PBE predicts that VTaC2 in P4/mmm, tetragonal has a lowest zone-center optical phonon frequency (negative if imaginary) of 196.9 cm⁻¹.